{"compound": "Fe2CoPd", "space_group": "R-3m", "method": "r2SCAN meta-GGA", "enthalpy of formation [eV per atom]": 0.0}
{"compound": "Cs4Au2O", "space_group": "No. 51", "method": "r2SCAN+rVV10", "enthalpy of formation [eV per atom]": -0.6}
{"compound": "NaAlPo2", "space_group": "I4/mcm", "method": "HSEsol", "enthalpy of formation [eV per atom]": -0.6}
{"compound": "Rb3ScF6 (rubidium hexafluoroscandate)", "space_group": "No. 225", "method": "HSE06 hybrid DFT", "enthalpy of formation [eV per atom]": -3.4}
{"compound": "Ag12Te5S2", "space_group": "P6/mmm", "method": "DFT (PBE)", "enthalpy of formation [eV per atom]": 0.0}
{"compound": "YPt2B2C (yttrium platinum borocarbide)", "space_group": "No. 139", "method": "r2SCAN meta-GGA", "enthalpy of formation [eV per atom]": -0.7}
{"compound": "cubic perovskite barium metaplumbate", "method": "r2SCAN meta-GGA", "enthalpy of formation [eV per atom]": -1.9}
{"compound": "KLa2Cl5", "space_group": "No. 140", "method": "HSE06+D3", "enthalpy of formation [eV per atom]": -2.3}
{"compound": "Ra3Mn4O9", "space_group": "No. 187", "method": "r2SCAN+U", "enthalpy of formation [eV per atom]": -2.3}
{"compound": "Y2Co15Ni2", "space_group": "No. 12", "method": "r2SCAN meta-GGA", "enthalpy of formation [eV per atom]": -0.1}
{"compound": "NiPd2Be2", "space_group": "No. 139", "method": "r2SCAN meta-GGA", "enthalpy of formation [eV per atom]": -0.5}
{"compound": "CsSb2F11", "space_group": "No. 14", "method": "r2SCAN+rVV10", "enthalpy of formation [eV per atom]": -2.7}
{"compound": "Cs7Ni2F11", "space_group": "No. 139", "method": "DFT (PBEsol)", "enthalpy of formation [eV per atom]": -2.4}
{"compound": "LiBeRuO4", "space_group": "No. 62", "method": "r2SCAN meta-GGA", "enthalpy of formation [eV per atom]": -1.8}
{"compound": "PbBiO4", "space_group": "No. 149", "method": "r2SCAN meta-GGA", "enthalpy of formation [eV per atom]": -0.9}
{"compound": "PrOs4Si2", "space_group": "No. 65", "method": "DFT (PBE)", "enthalpy of formation [eV per atom]": -0.5}
{"compound": "InTaOBr4", "space_group": "No. 5", "method": "HSE06+D3", "enthalpy of formation [eV per atom]": -1.3}
{"compound": "GdThC2Br", "space_group": "No. 8", "method": "r2SCAN+rVV10", "enthalpy of formation [eV per atom]": -0.9}
{"compound": "Sm2SnS5", "space_group": "No. 55", "system": "no spin", "method": "r2SCAN meta-GGA", "enthalpy of formation [eV per atom]": -1.7}
{"compound": "MnFeO3", "space_group": "No. 2", "method": "r2SCAN+U+rVV10", "enthalpy of formation [eV per atom]": -1.8}
{"compound": "NaBaP", "space_group": "No. 189", "method": "HSEsol", "enthalpy of formation [eV per atom]": -0.9}
{"compound": "RbMn2I5", "space_group": "C2", "method": "r2SCAN meta-GGA", "enthalpy of formation [eV per atom]": -1.0}
{"compound": "AgI8Br", "space_group": "No. 1", "method": "r2SCAN+rVV10", "enthalpy of formation [eV per atom]": -0.1}
{"compound": "Fe2NiBe3", "space_group": "P63/mmc", "method": "DFT (PBE)", "enthalpy of formation [eV per atom]": -0.2}